* CuAgIn₂ in P-6m2: PBEsol θD^el 171.4 K
* Sr₂BaSb₂ in Cmc2₁: PET-OMat-S (machine-learned potential) Voigt–Reuss–Hill shear modulus 11.77 GPa, Hill-averaged Young's modulus 30.29 GPa
* Sb₂SSeI₂, 2D slab, -1.5% biaxial strain in its plane: PBEsol+D3(BJ) ionization potential 5.84 eV
* SnNiCuAg in F-43m: LDA atomic volume 14.4 Å3/atom